| Formula | Space group | Functional | Result |
|---|---|---|---|
| In4PAs3 | Pm | HSE | computed band gap 0.6 eV |
| RbKN2F | C2/m, no. 12 | DFT-LDA | density of states within about 0.4 eV of the Fermi level 0.356 states/eV per atom; energy of mixing from K2N2F and Rb2N2F in the C2/m structure 6.26 meV/atom |